Computed values

Crystal & Symmetry & System & Method & Result \\
\hline
BaMg3Ag2 & #191 & - & Meep, on r2SCAN & polarization extinction ratio (PER) of the wire grid at 365 nm 14.8 dB; wire grid polarizer transmission (365 nm) 60 % \\
MnB & Cmcm & - & r2SCAN & modulus of elasticity in shear 197 GPa; elastic modulus (E) 469 GPa \\
TlPF6 & Pa-3 & - & r2SCAN+rVV10 & enthalpy of formation -2.74 eV atom⁻¹ \\
Mg3Ta6O11 & #164 & temperature: 300 & Boltzmann equation in r2SCAN & average lattice thermal conductivity at 300 K from the Boltzmann transport equation with r2SCAN 16.98 W/(m·K); lowest directional κL at 300 K (r2SCAN, phonon BTE) 13.58 W/(m·K); κL anisotropy (max/min) at 300 K from the r²SCAN phonon BTE 1.38; mean fractional phonon linewidth at T = 300 K from r²SCAN Boltzmann transport calculations 0.88 %; r2SCAN BTE coherent share of κ_lat at 300 K 1.38 % \\